Ca3ScNi8 (space group R3m); r2SCAN meta-GGA; scandium site moment -0.06 μB
CrNi₁₅Sb₄ (space group P4/mmm); r2SCAN meta-GGA; chromium site moment 2.66 μB
Eu2Ni2Si (space group Immm); r2SCAN meta-GGA; europium site moment 6.78 μB; nickel site moment -0.14 μB; silicon site moment -0.04 μB
ScCoIr₂B (space group P4/mmm); r2SCAN meta-GGA; scandium site moment -0.12 μB; cobalt site moment 1.54 μB; iridium site moment 0.11 μB; boron site moment -0.03 μB